Simulation summary

corundum (aluminum oxide), C–Zr complex (C_O–Zr_Al), most stable configuration of each charge state
functional: r²SCAN
remark: not checked against measurements
lowest eigenvalue of the elastic dipole tensor in charge state -1, with the Fermi level at the VBM (positive for lattice expansion): 18.1 eV
median eigenvalue of Pij for q = -1 and EF = Ev (positive = lattice expansion): 32.2 eV
P_max(q = -1, EF = E_VBM), largest eigenvalue of the elastic dipole tensor (positive = expansion): 35.1 eV

4H-silicon carbide, Ti–C complex (Ti_Si–C_i), most stable configuration of each charge state
functional: HSE06
remark: not checked against measurements
lowest eigenvalue of the elastic dipole tensor in charge state -1, with the Fermi level at the VBM (positive for lattice expansion): 13.7 eV
median eigenvalue of Pij for q = -1 and EF = Ev (positive = lattice expansion): 19.4 eV
P_max(q = -1, EF = E_VBM), largest eigenvalue of the elastic dipole tensor (positive = expansion): 41.2 eV